We ran MACE-MPA-0 (machine-learned potential) on CrRh<sub>2</sub> (Pnma, orthorhombic) and found that its K<sub>0</sub> is 224 GPa.

We ran DFT (r2SCAN) on Cs<sub>2</sub>MnFeC<sub>6</sub>N<sub>6</sub> (Fm-3m, cubic) and found that its K<sub>0</sub> is 55 GPa.